Calculated properties

Task: estimate the vdW-DF-cx result for WZrSeTe3 (space group P3m1).
Answer: computed band gap 0.00 eV